Computed values

an O vacancy with added N near the interface of amorphous Al2O3 on amorphous In3GaZn2O8, 0.6 Å into the amorphous In3GaZn2O8 from interface 2
functional: HISS
remark: one site in one model; shallow levels aren't counted; includes a wider rearrangement of the stack
most stable defect charge state with the Fermi energy at the amorphous In3GaZn2O8 valence-band edge: 3 e
q at EF = E_CBM of amorphous In3GaZn2O8: -1 e

an O vacancy near the interface of amorphous HfO2 on amorphous In3GaZn2O8, 1.7 Å into the amorphous In3GaZn2O8 from interface 1, at a site bonded to 1 Ga + 2 In + 1 Zn
functional: HISS
remark: one site in one model; shallow levels aren't counted; a nearby site is lower; a lower state of another sort isn't counted; a lower structure may be missing
most stable defect charge state with the Fermi energy at the amorphous In3GaZn2O8 valence-band edge: 2 e
q at EF = E_CBM of amorphous In3GaZn2O8: 0.00 e